Simulation summary

Q: What does r²SCAN give for tetragonal NdBi2O4I in P4/mmm?
A: The bulk modulus B0 is 69 GPa.